Calculated properties

At the r2SCAN+rVV10 level, a neutral Te atom on As's site in bare GaAs(111)B-(2×2) (1.66 nm² simulation cell) shows a mean length of the Te atom's bonds to the host (in an adatom's place) of 2.78 Å, a mean Te–host bond distance, first atomic layer (threefold site) of 2.65 Å, an average Te–host bond length for Te in the third atomic layer of 2.70 Å and a mean length of the Te atom's bonds to the host in the fifth atomic layer of 2.70 Å.
According to r2SCAN+rVV10, a neutral Te atom on Si's site in clean 2×1 Si(001) with all top-layer sites occupied by germanium (2.36 nm² simulation cell) has an average bond length between Te in the second atomic layer and its host neighbors of 2.67 Å, a mean Te–host bond length in the third atomic layer (between the dimer rows) of 2.67 Å, an average Te–host bond length, fourth atomic layer, between dimer rows of 2.66 Å, an average Te–host bond length for Te in the sixth atomic layer of 2.63 Å and a mean Te–host bond distance at a ninth-layer site of 2.65 Å.